DFT results

supported Pd_2 cluster on bare c-TaN(100) with a distorted substrate, lowest flat-lying form | DFT (PBEsol) (remark: a soft, vacancy-free slab, unlike the real crystal) | shortest Pd-Pd distance within the cluster 2.71 Å | shortest distance to a surface N atom 2.03 Å | net Bader charge on the cluster -0.65 e | net Hirshfeld spin moment on the cluster 0.0 μB | adhesion energy against the free cluster frozen in this shape (positive if bound) 5.91 eV
5-atom palladium cluster supported on monolayer SnS2 in the 1T phase, lowest flat-lying form | r2SCAN+rVV10 (remark: the flat form isn't level) | shortest Pd-Pd distance within the cluster 2.81 Å | shortest distance to a surface S atom 2.29 Å | net Bader charge on the cluster 0.71 e | net Hirshfeld spin moment on the cluster 0.0 μB | adhesion energy against the free cluster frozen in this shape (positive if bound) 10.37 eV
Pd ad-cluster of 5 atoms on Ag(111), lowest heaped or upright form | r2SCAN+rVV10 | shortest Pd-Pd distance within the cluster 2.62 Å | shortest distance to a surface Ag atom 2.63 Å | net Bader charge on the cluster -0.47 e | net Hirshfeld spin moment on the cluster 0.0 μB | adhesion energy against the free cluster frozen in this shape (positive if bound) 7.69 eV